Computed values

[HISS] Zr2S [P-3m1, #164], (11-20) slab, 7.0 Å thick film: theoretical E_g = 0.00 eV
[LDA (VWN)] Rh3CoAl4 [P4/mmm, #123]: magnetic moment per atom = 0.00 Bohr magnetons per atom
[DFT (PBEsol)] Na2Li2NpO5 [Cm, #8], Ag_Na (site 1 of 2), substituted fraction x = 1/8: cell spin magnetic moment = 4 Bohr magnetons, largest on-site spin moment = 0.918 Bohr magnetons
[rVV10] MnSbTe [P3m1, #156]: theoretical E_g = 0.00 eV
[DFT (PBEsol)] Hf2Ti4In2C [I4/mmm, #139], (1 0 1) slab, 9.8 Å thick film: electron work function = 4.34 eV
[DFT (r2SCAN)] Hf2ZrO [C2, #5]: ΔE_f = -1.52 eV/atom
[DFT (PBEsol)] TlTaF6 [R-3, #148], neutral Vac_Tl, 32-site supercell: average outward displacement of the defect's nearest neighbors = -0.082 Å, largest displacement of a host atom = 0.410 Å
[LAK] TlHgInBrCl5 [P1, #1]: m_h* (harmonic average over directions) = 0.976 m0